r2SCAN+rVV10 gives the reaction Si-H + HBr → Si-Br + H2 of one molecule with one Si-H bond in amorphous silicon nitride with excess silicon and 13 at.% incorporated H (SiN:H, simulated as Si52N56H16) (at one 1.49 Å bond picked as typical, with the attacked Si bonded to 2 H and 2 N, and the leaving H to 1 Si, at the transition state) (remark: the glass is a bond-switching model) a Bader charge of the attacked Si of 2.91 e, a Bader charge of the leaving H of -0.40 e, a Bader charge of the molecule's Br of -0.54 e and a Bader charge of the transferred H of 0.21 e. r2SCAN+rVV10 gives the reaction Si-N + HCl → Si-Cl + H-N of one molecule with one Si-N bond in hydrogenated amorphous silicon carbonitride (SiCN:H) with 21% H (modelled as Si46N32C26H28) (at one 1.73 Å bond picked as typical, with the attacked Si bonded to 2 N and 2 C, and the leaving N to 3 Si at angles of 121° and 122° to the bond, at the transition state) (remark: the glass is a bond-switching model; the attacked bond doesn't fully break) a Bader charge of the attacked Si of 2.90 e, a Bader charge of the leaving N of -2.15 e, a Bader charge of the molecule's Cl of -0.58 e and a Bader charge of the transferred H of 0.40 e. r2SCAN+rVV10 predicts that the reaction Si-N + CH3OH → Si-OCH3 + H-N of one molecule with one Si-N bond in amorphous Si2N2O (at one 1.72 Å bond picked for a low transition state, with the attacked Si bonded to 1 O and 3 N, and the leaving N to 3 Si at angles of 87° and 122° to the bond, with the molecule beside it, before it reacts) (remark: a learned potential made the glass) has a Bader charge of the attacked Si of 3.14 e, a Bader charge of the leaving N of -2.28 e, a Bader charge of the molecule's O of -1.27 e and a Bader charge of the transferred H of 0.66 e.